First-principles data

Ba3SrNb2O9 in P-3m1, Cu substituting for Nb, 1 in 4 by HSE06 → calculated largest energy gap near the Fermi level 2.998 eV, calculated E_gap (HOMO-LUMO) 1.519 eV
Mg₆TiO₈ in Fm3̄m, cubic, neutral interstitial H, 30-atom supercell by B3PW91 → calculated largest energy gap near the Fermi level 3.934 eV, calculated E_gap (HOMO-LUMO) 0.000 eV, total spin moment ms of the cell 1 μ_B, largest local magnetic moment (spin contribution) 0.651 μ_B
HfTi₂GeO₈ in Cm, monoclinic by AM05 → calculated largest energy gap near the Fermi level 2.530 eV, calculated E_gap (HOMO-LUMO) 2.530 eV
ordered Cd₀.₇₅Zn₀.₂₅S in P3m1, trigonal by HSE06 → calculated largest energy gap near the Fermi level 2.268 eV, calculated E_gap (HOMO-LUMO) 2.268 eV
ordered PbHf₀.₅Ti₀.₅O₃ in P1̄, triclinic by CAM-B3LYP → calculated largest energy gap near the Fermi level 7.080 eV, calculated E_gap (HOMO-LUMO) 7.080 eV
RaCd₂P₂ in P3̄m1, trigonal, P-site S, substitution level 1/12 by HSE06 → calculated largest energy gap near the Fermi level 1.074 eV, calculated E_gap (HOMO-LUMO) 0.000 eV
ordered Sn₀.₂₅Ge₀.₁₈₇₅Si₀.₅₆₂₅ in Pm, monoclinic by r2SCAN → calculated largest energy gap near the Fermi level 0.297 eV, calculated E_gap (HOMO-LUMO) 0.297 eV
Rb₂MgMnF₆ in P4/mmm, tetragonal, Mg-site Ca, substitution level 1/4 by PBEsol (remark: not the ground state) → calculated largest energy gap near the Fermi level 2.047 eV, calculated E_gap (HOMO-LUMO) 2.047 eV